DFT results

Sn4Ge4SeTe7 [P1] by DFT (r2SCAN) => lattice constant a 4.307 Å, lattice constant b 7.501 Å, lattice constant c 15.24 Å